monoclinic HfO₂, copper atom occupying a hafnium lattice site (Cu_{Hf}), total spin moment of 1 μB in the -2 charge state and 0 μB in the -3 charge state / r²SCAN (remark: the host also self-traps holes; from an extrapolated curve; such barriers missed their lab check, and real ones can be far lower) / classical h⁺ capture barrier (CCD curve crossing, q_initial = -3) 1.80 eV
gas-phase dissociative ionization e⁻ + RuMeF → RuF + CH3⁺ + 2 e⁻ / PBE0-D3(BJ)//ωB97X-D3(BJ) (remark: not checked against measurements) / thermochemical reaction threshold ΔE(0 K) 12.52 eV